First-principles data

compound & symmetry & system & theory & computed band gap [eV] \\
\hline
Pb2ZrTiO6 & Amm2 & -1.5% biaxial strain parallel to (001) & PBE & 2.33 \\